{"compound": "HMnCl3", "space_group": "P-1, #2", "method": "SOGGA", "remark": "not the ground state", "magnetization M [μB per atom]": 1.0}